Calculated properties

## BaHfN2 (R3m), +2.4% biaxial strain in the (0001) plane
PET-MAD-S 1.6+D3(BJ) (machine-learned potential) results
energy relative to the unstrained cell: 13.00 meV/atom
mean in-plane stress, positive in tension: 4.293 GPa

## Sr<sub>2</sub>ZrTiO<sub>6</sub> (I4/m), +0.75% biaxial strain in the (100) plane
PBEsol results
energy relative to the unstrained cell: 1.361 meV/atom
mean in-plane stress, positive in tension: 2.492 GPa